{"formula": "CdGaAlSe4", "sg": "I-4", "xc": "r2SCAN+rVV10", "mass density [g/cm³]": 4.89, "energy relative to competing phases [meV/atom]": 1, "E_coh [eV per atom]": 3.55}